At the r2SCAN level, tetragonal Li2EuSiS4 (I-42m, tetragonal) shows an electron mass (in the ab plane) of 0.48 m_e and an electron mass (along c) of 0.38 m_e.

At the r2SCAN level, rhombohedral Rb2BaP2O7 (R32, rhombohedral) shows an energy above hull of 54 meV/atom, a cohesive energy of 5.16 eV/atom and a density of 3.54 g/cm³.